{"formula": "COH* on Ru(10-11)", "xc": "rev-vdW-DF2", "smallest bond length between C of the adsorbate and Ru of the surface [Å]": 2.13, "carbon–oxygen bond length in the adsorbate [Å]": 1.37, "oxygen–hydrogen bond length in the adsorbate [Å]": 0.98}